DFT results

Formula & Space group & Case & Theory & Remark & Surface energy per unit area [J/m^2] & measured \\
\hline
tetragonal GaAl2SbAs2(100) slab & I-4m2 & film 8.4 angstroms in thickness & PBE & - & 0.57 & - \\
zinc-blende InP(110) slab & - & film 16.8 angstroms in thickness & optB86b-vdW & doubtful: it includes the strain energy of another functional's geometry & 0.77 & surface energy = 0.86 J/m² (single crystal, (110) face, indentation bend fracture) \\
hexagonal Y2O3(0001) slab & P-3m1 & film 17.3 angstroms in thickness & WC & doubtful: it includes the strain energy of another functional's geometry & 0.85 & Y2O3 (cubic, Ia-3): mean surface energy = 1.66 J/m² (surface enthalpy) \\
Sc3CoC4 & Immm & (100) surface, 8.5 Å film & CHGNet 0.3.0 (machine-learned potential) & - & 1.22 & - \\
tetragonal WSi2 & I4/mmm & (001) surface, 3.9 Å film & PBE & doubtful: it includes the strain energy of another functional's geometry & 2.40 & - \\
In4GaP2As3 & Imm2 & (100) surface, 4.2 Å film & PBE & - & 0.41 & - \\
orthorhombic WMoSi4(110) slab & Cmme & film 5.9 angstroms in thickness & r2SCAN & doubtful: it includes the strain energy of another functional's geometry & 2.56 & - \\
hexagonal HfZrN2(11-20) slab & P-6m2 & film 9.4 angstroms in thickness & PET-OMAD-S (machine-learned potential) & - & 2.52 & - \\
tetragonal Ga2InAsSb2(100) slab & I-4m2 & film 11.0 angstroms in thickness & PBE+D3(BJ) & doubtful: it includes the strain energy of another functional's geometry & 0.48 & - \\
TaNbN2 & P-6m2 & (11-20) surface, 8.9 Å film & PBEsol & - & 2.88 & - \\
orthorhombic Cu2GaAlO4(001) slab & Pnnm & film 5.8 angstroms in thickness & SevenNet-0 (machine-learned potential) & - & 0.92 & - \\
orthorhombic PtGe2(010) slab & Pnnm & film 9.4 angstroms in thickness & PBE & - & 1.06 & - \\
rock-salt InN & Fm-3m & (001) surface, 16.3 Å film & PBEsol & - & 0.93 & - \\
hexagonal KSnAs(10-10) slab & P63mc & film 10.7 angstroms in thickness & rev-vdW-DF2 & - & 0.66 & - \\
orthorhombic BiTaTe4(100) slab & Pmn21 & film 5.8 angstroms in thickness & PBE & doubtful: it includes the strain energy of another functional's geometry & 0.29 & - \\
orthorhombic InGaAlP3(110) slab & C2221 & film 5.3 angstroms in thickness & PBEsol & - & 0.91 & - \\
orthorhombic Ni2Cu3(001) slab & Immm & film 6.2 angstroms in thickness & optB88-vdW & doubtful: it includes the strain energy of another functional's geometry & 1.80 & - \\
tetragonal BaIn2SiGe(100) slab & I4mm & film 9.2 angstroms in thickness & PET-OMat-S (machine-learned potential) & - & 0.36 & - \\
trigonal In2PSb(11-20) slab & P3m1 & film 8.7 angstroms in thickness & PET-OMAD-S (machine-learned potential) & - & 0.39 & - \\
hexagonal SiC(10-10) slab & P63/mmc & film 4.9 angstroms in thickness & MACE-MPA-0 (machine-learned potential) & - & 1.57 & SiC (hexagonal, P63mc): mean surface energy = 3 J/m² \\
InCu3O2 & R-3m & (0001) surface, 6.5 Å film & PBEsol & - & 0.12 & - \\
α-cristobalite SiO2(001) slab & - & film 5.2 angstroms in thickness & r2SCAN+D3(BJ) & doubtful: it includes the strain energy of another functional's geometry & 2.28 & SiO2 (amorphous): mean surface energy = 0.27 J/m² (surface enthalpy) \\
Mg3P2 & Pn-3m & (111) surface, 10.4 Å film & PBE & - & 0.39 & - \\
orthorhombic Lu2AlGaB8(010) slab & Amm2 & film 9.2 angstroms in thickness & r2SCAN & - & 2.85 & - \\
ThCd2 & P6/mmm & (11-20) surface, 12.6 Å film & r2SCAN & - & 1.06 & - \\
orthorhombic In2Ga2AlP5(010) slab & Imm2 & film 7.9 angstroms in thickness & PBEsol & - & 0.80 & - \\
tetragonal AlGaN2(100) slab & P-4m2 & film 11.0 angstroms in thickness & PET-OMat-S (machine-learned potential) & - & 1.99 & - \\
monoclinic Ti5C2N3(100) slab & C2/m & film 13.1 angstroms in thickness & PBE & - & 3.83 & - \\
trigonal MgZn3S4(11-20) slab & P3m1 & film 9.6 angstroms in thickness & PET-MAD-S 1.6 (machine-learned potential) & - & 0.51 & - \\
monoclinic GeSiO4(001) slab & P21 & film 21.1 angstroms in thickness & LDA & doubtful: it includes the strain energy of another functional's geometry & 1.81 & - \\
orthorhombic TaWSi4(010) slab & Cmmm & film 4.0 angstroms in thickness & PBEsol & - & 2.50 & - \\
cubic CsI(001) slab & Fm-3m & film 15.3 angstroms in thickness & r2SCAN & doubtful: it includes the strain energy of another functional's geometry & 0.08 & - \\